Simulation summary

Compound & Case & Method & Remark & Result \\
\hline
the gas-phase abstraction Ti(N(CH3)2)2Cl2 + O → Ti(CH3NCH2)(N(CH3)2)Cl2 + OH & - & ωB97M-V//ωB97X-D3(BJ) & this method missed its lab check on activation energies; the saddle lies below the separated products & Δ‡H at 298 K (triplet PES, referenced to separated reactants) -195.6 kJ/mol \\
gas-phase oxidative addition Ru(C2H5)Cp(CO) + PH3 → RuH(C2H5)(PH2)Cp(CO) & - & ωB97M-V//ωB97X-D3(BJ) & this method missed its lab check on activation energies & enthalpy of activation at 298 K (singlet pathway, from separated reactants) 5.3 kJ/mol \\
gas-phase conversion of Ti(CH$_{3}$)Cl$_{3}$ to Ti(SiHCl$_{2}$)(CH$_{3}$)Cl$_{2}$ via silylation by SiH$_{2}$Cl$_{2}$ with release of HCl & - & PW6B95-D3(BJ)//ωB97X-D3(BJ) & not checked against measurements & enthalpy of activation at 298 K (singlet pathway, from separated reactants) 178.9 kJ/mol \\
the gas-phase oxidative addition CuCl + GeH4 → CuH(GeH3)Cl & - & ωB97M-V//ωB97X-D3(BJ) & this method missed its lab check on activation energies & Δ‡H at 298 K (triplet PES, referenced to separated reactants) 260.1 kJ/mol \\
gas-phase abstraction step [Cu(dmap)2] + CH$_{3}$ → [Cu(CH$_{3}$N(CH$_{3}$)CH$_{2}$C(CH$_{3}$)O)(dmap)] + CH$_{4}$ & dmap: 1-dimethylamino-2-propoxide & r2SCAN-D4//ωB97X-D3(BJ) & the same calculation in ωB97M-V missed its lab check on activation energies; spin-contaminated & enthalpy of activation at 298 K (singlet pathway, from separated reactants) 3.3 kJ/mol \\
ligand-exchange pathway from Ga(CH$_{3}$)$_{3}$ + SiCl(CH$_{3}$)$_{3}$ to Ga(CH$_{3}$)$_{2}$Cl + Si(CH$_{3}$)$_{4}$ in the gas phase & - & r2SCAN-D4//ωB97X-D3(BJ) & not checked against measurements & enthalpy of activation at 298 K (singlet pathway, from separated reactants) 119.3 kJ/mol \\
the gas-phase protolysis Pt(acac)2 + H2O2 → Pt(acac)(OOH) + Hacac & Hacac: acetylacetone (enol), acac: acetylacetonate & ωB97M-V//ωB97X-D3(BJ) & this method missed its lab check on activation energies; the saddle lies below the separated products; part of the path wasn't followed, so the barrier may be higher; a far lower saddle may exist & enthalpy of activation at 298 K (singlet pathway, from separated reactants) 37.1 kJ/mol \\
the gas-phase ligand exchange SiHCl(CH3)2 + Al(CH3)3 → SiH(CH3)3 + Al(CH3)2Cl & - & ωB97M-V//ωB97X-D3(BJ) & not checked against measurements & enthalpy of activation at 298 K (singlet pathway, from separated reactants) 75.4 kJ/mol \\
the gas-phase protolysis SnCl2I2 + HI → SnClI3 + HCl & - & PBE0-D3(BJ)//ωB97X-D3(BJ) & the same calculation in ωB97M-V missed its lab check on activation energies & enthalpy of activation at 298 K (singlet pathway, from separated reactants) 53.5 kJ/mol \\
protolytic cleavage of a ligand from RuCl4 by (CH3)3CNH2 yielding Ru((CH3)3CNH)Cl3 and HCl in the gas phase & - & r2SCAN-D4//ωB97X-D3(BJ) & the same calculation in ωB97M-V missed its lab check on activation energies; a ground state's spin is unsure & enthalpy of activation at 298 K (singlet pathway, from separated reactants) 20.3 kJ/mol \\
gas-phase exchange reaction between SiH[N(CH$_{3}$)$_{2}$]3 and SiH$_{2}$Cl$_{2}$ to form SiCl[N(CH$_{3}$)$_{2}$]3 + SiH$_{3}$Cl & - & r2SCAN-D4//ωB97X-D3(BJ) & not checked against measurements; part of the path wasn't followed, so the barrier may be higher & enthalpy of activation at 298 K (singlet pathway, from separated reactants) 113.5 kJ/mol \\
insertion reaction BBr$_{3}$ + SiF$_{2}$ → BBr$_{2}$SiBrF$_{2}$ in the gas phase & - & r2SCAN-D4//ωB97X-D3(BJ) & the same calculation in ωB97M-V missed its lab check on activation energies & enthalpy of activation at 298 K (singlet pathway, from separated reactants) -3.9 kJ/mol \\
vapor-phase oxidative addition (OA) step PtCl2(CO)2 + HBr → PtHBrCl2(CO)2 & - & PW6B95-D3(BJ)//ωB97X-D3(BJ) & the same calculation in ωB97M-V missed its lab check on activation energies & enthalpy of activation at 298 K (singlet pathway, from separated reactants) 165.3 kJ/mol \\
gas-phase ligand exchange SiHCl$_{3}$ + Si(CH$_{3}$)$_{3}$[N(CH$_{3}$)$_{2}$] ⟶ SiCl$_{3}$N(CH$_{3}$)$_{2}$ + SiH(CH$_{3}$)$_{3}$ & - & ωB97M-V//ωB97X-D3(BJ) & not checked against measurements & enthalpy of activation at 298 K (singlet pathway, from separated reactants) 98.4 kJ/mol \\
the gas-phase protolysis BCl2CH3 + HCl → BCl3 + CH4 & - & PW6B95-D3(BJ)//ωB97X-D3(BJ) & the same calculation in ωB97M-V missed its lab check on activation energies & enthalpy of activation at 298 K (singlet pathway, from separated reactants) 124.7 kJ/mol \\
gas-phase reaction Ta(CH$_{3}$)$_{3}$(NH$_{2}$)Cl + NH$_{3}$ → Ta(CH$_{3}$)$_{3}$(NH$_{2}$)$_{2}$ + HCl & - & r2SCAN-D4//ωB97X-D3(BJ) & the same calculation in ωB97M-V missed its lab check on activation energies; the saddle lies below the separated products; a lower saddle may exist & enthalpy of activation at 298 K (singlet pathway, from separated reactants) 50.0 kJ/mol \\